DFT results

* Pb3HfSn2O9 (P-3, No. 147): r²SCAN+rVV10 density 7.97 g/cm³, energy above competing phases 66 meV/atom, cohesive energy 5.25 eV/atom
* Ti3RuRh2SiP2 (Amm2, No. 38): r²SCAN+rVV10 density 7.23 g/cm³, energy above competing phases 26 meV/atom, cohesive energy 6.14 eV/atom, states at Fermi level 0.69 per eV per atom
* KNa4Ca4(AsO4)4F (P1): r²SCAN density 3.57 g/cm³, energy above competing phases 19 meV/atom, cohesive energy 4.70 eV/atom
* Mg2CdAs2 (I4_1/acd, No. 142): r²SCAN density 4.24 g/cm³, energy above competing phases 16 meV/atom, cohesive energy 2.62 eV/atom
* GeSe (P213): r²SCAN density 5.03 g/cm³, energy above competing phases 57 meV/atom, cohesive energy 3.38 eV/atom; vs experimental value: GeSe (Pnma): cohesive energy 642 kJ/mol (heats of formation); GeSe (orthorhombic, Pnma): density 5.52 g/cm³
* MoRe4Si3 (I4/mcm, No. 140): GGA-PBEsol density 14.21 g/cm³, energy above competing phases 149 meV/atom, states at Fermi level 0.73 per eV per atom
* MnPtO4 (P2_1/c, No. 14): r²SCAN+U density 8.12 g/cm³, energy above competing phases 36 meV/atom
* CrVO2(OH)2 (Pm, No. 6): r²SCAN+rVV10 density 4.00 g/cm³, energy above competing phases 40 meV/atom, cohesive energy 5.10 eV/atom
* Be2SiC2 (Ibca, No. 73): r²SCAN+rVV10 density 2.79 g/cm³, energy above competing phases 194 meV/atom, cohesive energy 5.72 eV/atom
* Au5Si3 (P2/m, No. 10): r²SCAN density 11.36 g/cm³, cohesive energy 3.76 eV/atom, states at Fermi level 0.224 per eV per atom
* GeTe2 (P-3m1, No. 164): GGA-PBEsol density 6.79 g/cm³, energy above competing phases 64 meV/atom, states at Fermi level 0.56 per eV per atom
* Sc3HfN4 (Cmmm, No. 65): GGA-PBEsol density 6.86 g/cm³, energy above competing phases -4 meV/atom, states at Fermi level 0.15 per eV per atom
* (NO)(PF6) (P2_12_12_1, No. 19): r²SCAN+rVV10 density 2.77 g/cm³, energy above competing phases 6 meV/atom, cohesive energy 3.97 eV/atom
* Mg2PN3 (Cmc2_1, No. 36): r²SCAN density 3.12 g/cm³, energy above competing phases -244 meV/atom, cohesive energy 4.65 eV/atom
* CaGa2N2 (P-6m2, No. 187): r²SCAN density 5.24 g/cm³, energy above competing phases 42 meV/atom, cohesive energy 4.20 eV/atom
* SrHoNiH5 (P2_1/m, No. 11): r²SCAN density 5.99 g/cm³, energy above competing phases 29 meV/atom